* Sn transport along the Σ11 (113)/[1$\bar{1}$0] symmetric tilt grain boundary in face-centred cubic Ir: r2SCAN meta-GGA (remark: this method missed its lab check) energy change on segregation from the lowest-energy site in bulk Ir (negative if energetically favourable) -0.45 eV